Calculated properties

At the r²SCAN+rVV10 level, La-doped wurtzite Al0.75Sc0.25N with La on 8.33% of cation sites ((0001) film at -1% biaxial strain, one quasi-random Al32Sc12La4N48 cell) shows a Bader charge of Al (average) of 2.49 e, a Bader charge of La (average) of 1.79 e, a Bader charge of Sc (average) of 1.88 e and a Bader charge of N (average) of -2.28 e.

At the rev-vdW-DF2//r²SCAN+rVV10 level, bis(acetylacetonato)dicarbonylruthenium adsorbed on a full inhibitor layer of (dimethylamino)trimethylsilane (bound by SiMe3(NMe2) + H* → SiC3H9* + C2H7N; 2.8 per nm²), less one molecule per cell, on non-crystalline SiO2 with 4.1 surface OH groups per square nanometer (1.45 nm² cell) (remark: not checked against measurements; crowded by its periodic images; one patch of a glass that a learned potential made; the slab has a lower form) shows a molecular E_ads, negative for exothermic adsorption of -0.63 eV.

According to ωB97M-V//ωB97X-D3(BJ), electron-impact cracking of CoFCl gas to CoCl⁺ + F + 2e⁻ (remark: not checked against measurements) has a 0 K thermochemical threshold energy of 13.71 eV.

According to rev-vdW-DF2, HCl adsorbed on Si-terminated CoSi2(111) precovered with 2.0 Co(Cp) per nm² (1.49 nm² cell) has a Cl–H bond distance in the adsorbate of 1.41 Å.